First-principles data

According to r2SCAN+SOC, Ag substituting for Mg in Mg$_2$Sc$_3$Cu (P4/mmm) (1 in 8) (remark: doubtful: it includes the strain energy of another functional's geometry) has a substitution energy of -0.29 eV. At the DFT (r2SCAN) level, a (110) slab of Cs$_3$Au$_2$Br (P4/mmm) (5.9 Å film) shows an electron affinity of 1.40 eV. At the DFT-PBEsol level, K$_3$Na$_3$BiSb (Cm) shows a volume of 35.8 Å³/atom. At the hybrid DFT (HSE06) level, the (110) surface of ScTiCu4Al2 (I41/amd) (6.4 Å film) shows a density of states within about 0.2 eV of the Fermi level of 0.372 states/eV per atom. According to DFT-PBEsol, S substituting for Cl in Ba$_2$NCl (R$\bar{3}$m) (1 in 7) has a net spin moment of the cell of 1 μB and a largest spin moment on one atom of 0.131 μB. According to optPBE-vdW, WMo$_2$Se$_2$Te$_4$ (P$\bar{6}$m2) has a calculated widest gap near the Fermi level of 0.540 eV and a calculated gap between filled and empty levels of 0.540 eV. According to DFT-PBEsol, Ac substituting for Ba in BaY$_2$O$_4$ (barium yttrium oxide) (Cmcm) (1 in 4) has a substitution energy of -0.16 eV. At the r2SCAN+rVV10 level, V$_5$IrGa$_2$ (I4/mmm) shows a density of states within about 0.4 eV of the Fermi level of 1.059 states/eV per atom. At the DFT-PBEsol level, Cs2UBr6 (Fm-3m) shows a largest spin moment on one atom of 1.929 μB. According to DFT-PBEsol, Fe substituting for Ni (site 2 of 6) in Ni$_6$Au$_2$Cu$_2$In$_5$ (P3m1) (1 in 18) has a density of states within about 0.4 eV of the Fermi level of 0.602 states/eV per atom, a spin polarisation near the Fermi level of -8.66 %, a net spin moment of the cell of 2.815 μB and a largest spin moment on one atom of 2.622 μB. At the v2-sregTM level, CrRh$_4$ (I4/m) shows a calculated band gap of 0.00 eV. According to PET-MAD-S 1.6+D3(BJ) (machine-learned potential), Sr$_2$Ca$_4$SeTe$_5$ (C2/m) has a transverse speed of sound in a polycrystal of 2.394 km/s and an elastic Debye temperature of 248.1 K.